Calculated properties

Crystal & System & Method & Remark & QCC C_Q for Zn-67 [MHz] \\
\hline
amorphous InGaZnO4 & Zn atom (bonded to 4 O; 2.52 Å from the defect) at an O vacancy (charge +2; the missing O was bonded to 2 In, 1 Ga and 1 Zn; nearest metals In at 2.3 Å, In at 2.3 Å, Zn at 2.5 Å, Ga at 2.9 Å and Ga at 3.2 Å) & HSE06 on r2SCAN geometries & such values missed their lab check; a learned potential made the glass & -37.6 \\